Computed values

Ag on Zn's site in MgZnSe2 [P-4m2] (an ordered alloy, in the growth that favours it most, with chemical potentials relative to the elements of -0.15 eV for Ag and -1.59 eV for Zn) was studied in r2SCAN+rVV10 with HSE06 band edges + a polaron self-interaction correction (remark: not checked against measurements), where its charge-state 0 formation energy (E_F at the VB maximum) equals 0.78 eV.
A substitutional As impurity at the Se site in rhombohedral Bi₂Se₃ [R3̄m] (on the 6c site with 3 Bi neighbours at a mean 2.85 Å, in the growth that favours it most, with chemical potentials relative to the elements of 0 eV for As and -0.67 eV for Se) was studied in r2SCAN+rVV10 with HSE06 band edges (remark: not checked against measurements), where its charge-state +4 formation energy (E_F at the VB maximum) equals 0.49 eV, its charge-state +3 formation energy (E_F at the VB maximum) equals 0.70 eV, its charge-state +2 formation energy (E_F at the VB maximum) equals 1.35 eV, its charge-state +1 formation energy (E_F at the VB maximum) equals 0.95 eV, its charge-state -1 formation energy (E_F at the VB maximum) equals 0.97 eV and its formation energy (E_F = E_g/2) equals 0.57 eV.